DFT results

Fe on Ga's site next to S on N's site in wurtzite GaN in P63mc (charge 0, spin 2, about Cs symmetry, nucleus: Ga with 4 N at 1.90 to 1.97 Å, 3.27 Å from the atom with the most spin, mean of 2 alike) was studied in DD-PBE0 on HSE06 geometries (remark: the isotropic part lacks core polarization), where its isotropic ⁶⁹Ga hyperfine coupling a equals 9.70 MHz and its axial ⁶⁹Ga hyperfine coupling b (A∥ = a + 2b) equals 0.73 MHz.